Computed values

With r2SCAN+rVV10, we obtain for a Cl atom (in Cl4W; bonded to W, and to Co of the surface; one of 3 alike) of the adsorbed product of the step WCl5 → WCl4* + Cl* on pristine Co(0001) (coverage = 1.19/nm2) (remark: the program warned about the relaxation's electronic state; the product may have lower forms) a Cl–W bond length of 2.40 Å, a Cl–Co bond length to the surface of 2.37 Å and a vertical distance above the highest heavy atom of the adsorbate-free surface of 2.4 Å.